Simulation summary

Task: estimate the r2SCAN+rVV10 result for Zn3Si4O10(OH)2 in P-1, triclinic.
Answer: in-plane electron effective mass 0.43 m0, electron density-of-states effective mass 0.45 m0, N_C (300 K) 7.6e+18 cm⁻³, energy distance from the lowest conduction band to the next 1.87 eV, effective hole mass 5.0 m0 and hole eff. mass (in-plane) 3.4 m0

Task: estimate the r2SCAN+rVV10 result for IrF4 in P21/c, monoclinic.
Answer: in-plane electron effective mass 13 m0, electron density-of-states effective mass 27 m0, N_C (300 K) 3.6e+21 cm⁻³, CB1–CB2 separation within the CBM spin channel 0.00 eV, effective hole mass 13 m0 and hole eff. mass (in-plane) 8.9 m0

Q: What does r2SCAN+rVV10 give for VOF3 in Pna21, orthorhombic?
A: The in-plane electron effective mass is 23 m0, the electron density-of-states effective mass is 29 m0, the N_C (300 K) is 3.9e+21 cm⁻³, the energy distance from the lowest conduction band to the next is 0.00 eV, the effective hole mass is 20 m0 and the hole eff. mass (in-plane) is 14 m0.

Q: What does r2SCAN+rVV10 give for AgBr2Cl6 in C2/c, monoclinic?
A: The in-plane electron effective mass is 39 m0, the electron density-of-states effective mass is 8.5 m0, the N_C (300 K) is 6.2e+20 cm⁻³, the CB1–CB2 separation within the CBM spin channel is 0.00 eV, the effective hole mass is 6.6 m0 and the hole eff. mass (in-plane) is 6.2 m0.

Q: What does r2SCAN+rVV10 give for C12H8Cl2O9Pb2S2 in P-1, triclinic?
A: The in-plane electron effective mass is 7.2 m0, the electron density-of-states effective mass is 5.7 m0, the N_C (300 K) is 3.4e+20 cm⁻³, the energy distance from the lowest conduction band to the next is 0.00 eV, the effective hole mass is 4.2 m0 and the hole eff. mass (in-plane) is 7.2 m0.

Task: estimate the r2SCAN+rVV10 result for USb2S6 in C2/m.
Answer: in-plane electron effective mass 2.3 m0, electron density-of-states effective mass 6.0 m0, N_C (300 K) 3.7e+20 cm⁻³, energy distance from the lowest conduction band to the next 0.00 eV, effective hole mass 5.4 m0 and hole eff. mass (in-plane) 3.9 m0

Task: estimate the r2SCAN+rVV10 result for SiAsS in P-1.
Answer: in-plane electron effective mass 0.48 m0, electron density-of-states effective mass 1.4 m0, N_C (300 K) 4.1e+19 cm⁻³, energy distance from the lowest conduction band to the next 0.37 eV, effective hole mass 1.2 m0 and hole eff. mass (in-plane) 1.6 m0

Q: What does r2SCAN+U+rVV10 give for MnGeBr4 in C2/m, monoclinic?
A: The in-plane electron effective mass is 0.38 m0, the electron density-of-states effective mass is 1.2 m0, the N_C (300 K) is 3.2e+19 cm⁻³, the CB1–CB2 separation within the CBM spin channel is 0.21 eV, the effective hole mass is 1.3 m0 and the hole eff. mass (in-plane) is 1.1 m0.

Task: estimate the r2SCAN+rVV10 result for AuSbSe in Pca21.
Answer: in-plane electron effective mass 0.25 m0, electron density-of-states effective mass 0.43 m0, N_C (300 K) 7.1e+18 cm⁻³, energy distance from the lowest conduction band to the next 0.42 eV, effective hole mass 0.55 m0 and hole eff. mass (in-plane) 0.78 m0

Q: What does r2SCAN+rVV10 give for NaGeVS3 in P21/m?
A: The in-plane electron effective mass is 5.7 m0, the electron density-of-states effective mass is 5.7 m0, the N_C (300 K) is 3.4e+20 cm⁻³, the CB1–CB2 separation within the CBM spin channel is 0.00 eV, the energy offset to the CBM of the other spin channel is 0.54 eV and the effective hole mass is 0.87 m0.

Q: What does r2SCAN+rVV10 give for GdScS2I2 in Pmm2, orthorhombic?
A: The in-plane electron effective mass is 1.2 m0, the electron density-of-states effective mass is 3.2 m0, the N_C (300 K) is 1.5e+20 cm⁻³, the CB1–CB2 separation within the CBM spin channel is 0.05 eV, the effective hole mass is 0.69 m0 and the hole eff. mass (in-plane) is 0.57 m0.

Task: estimate the r2SCAN+rVV10 result for AlPSe in P21/m, monoclinic.
Answer: in-plane electron effective mass 0.22 m0, electron density-of-states effective mass 1.0 m0, N_C (300 K) 2.6e+19 cm⁻³, energy distance from the lowest conduction band to the next 1.30 eV, effective hole mass 1.1 m0 and hole eff. mass (in-plane) 0.87 m0

Q: What does r2SCAN+rVV10 give for La(H2PO2)3·H2O in P-1, triclinic?
A: The in-plane electron effective mass is 5.7 m0, the electron density-of-states effective mass is 3.8 m0, the N_C (300 K) is 1.8e+20 cm⁻³, the energy distance from the lowest conduction band to the next is 0.03 eV, the effective hole mass is 27 m0 and the hole eff. mass (in-plane) is 32 m0.

Task: estimate the r2SCAN+rVV10 result for AgCdCl4 in P21/c, monoclinic.
Answer: in-plane electron effective mass 12 m0, electron density-of-states effective mass 10 m0, N_C (300 K) 8.2e+20 cm⁻³, CB1–CB2 separation within the CBM spin channel 0.00 eV, effective hole mass 7.2 m0 and hole eff. mass (in-plane) 8.1 m0

Q: What does r2SCAN+rVV10 give for C12H8CdN10S2 in Aea2, orthorhombic?
A: The in-plane electron effective mass is 1.8 m0, the electron density-of-states effective mass is 3.3 m0, the N_C (300 K) is 1.5e+20 cm⁻³, the energy distance from the lowest conduction band to the next is 0.15 eV, the effective hole mass is 13 m0 and the hole eff. mass (in-plane) is 8.9 m0.

Task: estimate the r2SCAN+rVV10 result for C2H8AgN2O4Re in P-1, triclinic.
Answer: in-plane electron effective mass 10 m0, electron density-of-states effective mass 7.5 m0, N_C (300 K) 5.1e+20 cm⁻³, energy distance from the lowest conduction band to the next 0.02 eV, effective hole mass 1.9 m0 and hole eff. mass (in-plane) 1.3 m0